PET-MAD-S 1.6 (machine-learned potential) gives BiIn3Te4 (I4/mmm) a bulk modulus of 38 GPa.
PET-OMat-S (machine-learned potential) predicts that Sc3As2S (P6_3/mmc) has a bulk modulus of 86 GPa.